HSE06 gives In₄LaCa [F4̄3m, no. 216] (remark: without LO-TO splitting) a highest optical phonon frequency at Γ of 188 cm⁻¹.